First-principles data

Crystal; Space group; Case; Theory; Remark; Result
C26H12Se8; P-1, #2; in the C26H12S8 lattice; r2SCAN+D3(BJ); doubtful; hole effective mass mh* harmonically averaged over directions 0.822 mₑ
manganese vanadium boride (MnV5B8); C2, #5; (100) biaxial strain, ε = -0.5%; PET-OMat-S (machine-learned potential); -; "energy relative to the unstrained structure 0.952 meV/atom; mean biaxial stress (tension positive) -3.526 GPa"
YPd4Cu2In intermetallic; R-3m, #166; -; vdW-DF3-opt2; doubtful: it includes the strain energy of another functional's geometry; enthalpy of formation -0.5 eV/atom
magnesium chromium oxide (Mg2Cr2O7); C2/m, #12; parallel magnetic moments; DFT-LDA; -; volume 11 Å³/atom
calcium metaborate; I4/m, #87; -; DFT (PBEsol); -; me* 1.31 mₑ
ordered Sc0.6Ga0.4N; I-4m2, #119; -; r2SCAN+rVV10; -; volume 13 Å³/atom
Lu3Fe2Co6Ni intermetallic; R-3m, #166; -; r2SCAN meta-GGA; -; "theoretical density 10.20 g/cc; ⟨dNN⟩ 2.527 angstrom; a 4.990 angstrom; lattice parameter c 23.75 angstrom; mean distance between the Lu site and its first-shell neighbors 3.028 angstrom"
Ru9Ni intermetallic; P-6m2, #187; (0001) biaxial strain, ε = -1.2%; GFN1-xTB (tight binding); -; volume 14 Å³/atom